Simulation summary

According to DFT (r2SCAN), rokühnite (Cl2FeH4O2) (ε_[001] = -1.5%, uniaxial) has a longest Fe–X distance (X = first-shell neighbor) of 2.076 Å and a mean strain normal to the load axis of 0.341 %.
According to DFT-PBEsol, CoFe6Ni5 (#10) (P = 6 GPa) has a longest Fe–X distance (X = first-shell neighbor) of 2.467 Å and a relative volume variation of -2.788 %.
According to DFT (r2SCAN), Co3FeMnNi3 (#66) (+2% equibiaxial strain in (001)) has a longest Fe–X distance (X = first-shell neighbor) of 2.546 Å and a lattice strain perpendicular to the (001) planes of -3.161 %.
At the DFT (r2SCAN) level, B2FeW (#62) (ε_[001] = -1%, uniaxial) shows a longest Fe–X distance (X = first-shell neighbor) of 2.053 Å and a mean strain normal to the load axis of 0.268 %.
At the DFT-PBEsol level, Fe3B (triiron boride) (#62) (-1% equibiaxial strain in (010)) shows a longest Fe–X distance (X = first-shell neighbor) of 2.092 Å and a lattice strain perpendicular to the (010) planes of 0.935 %.
At the DFT (r2SCAN) level, Fe4GaIr2Ru2Ti4Zn3 (#42) (P = 4 GPa) shows a longest Fe–X distance (X = first-shell neighbor) of 2.628 Å and a relative volume variation of -2.990 %.
According to DFT (r2SCAN), Fe4Mo3NbTi4 (#10) (P = 4 GPa) has a longest Fe–X distance (X = first-shell neighbor) of 3.020 Å and a relative volume variation of -1.860 %.
At the DFT (r2SCAN) level, FeHOSe (#6) (-2% equibiaxial strain in (010)) shows a longest Fe–X distance (X = first-shell neighbor) of 2.042 Å and a lattice strain perpendicular to the (010) planes of 1.106 %.
At the DFT (r2SCAN) level, FeSi2Ti2 (#12) (-3% equibiaxial strain in (001)) shows a longest Fe–X distance (X = first-shell neighbor) of 2.306 Å and a lattice strain perpendicular to the (001) planes of 1.738 %.
According to DFT-PBEsol, CoFe3Ni7Pt (#47) (+1% equibiaxial strain in (001)) has a longest Fe–X distance (X = first-shell neighbor) of 2.565 Å and a lattice strain perpendicular to the (001) planes of -1.182 %.
According to DFT-PBEsol, CoFeIr2 (#59) (-1% equibiaxial strain in (001)) has a longest Fe–X distance (X = first-shell neighbor) of 2.648 Å and a lattice strain perpendicular to the (001) planes of 0.772 %.
According to DFT-PBEsol, Cu5Fe3 (#10) (P = 4 GPa) (remark: doubtful) has a longest Fe–X distance (X = first-shell neighbor) of 2.575 Å and a relative volume variation of -2.221 %.
According to DFT-PBEsol, AgFe2SbTe4 (#39) (+1.2% equibiaxial strain in (001)) has a longest Fe–X distance (X = first-shell neighbor) of 2.550 Å and a lattice strain perpendicular to the (001) planes of -1.820 %.
At the DFT (r2SCAN) level, CoFe6Ni (#65) shows a longest Fe–X distance (X = first-shell neighbor) of 2.488 Å.
At the DFT-PBEsol level, Fe5PdPt4 (#47) (P = 12 GPa) shows a longest Fe–X distance (X = first-shell neighbor) of 2.652 Å and a relative volume variation of -4.563 %.
At the DFT (r2SCAN) level, Co2Fe2Mn3 (#69) (P = 3 GPa) shows a longest Fe–X distance (X = first-shell neighbor) of 2.960 Å and a relative volume variation of -2.115 %.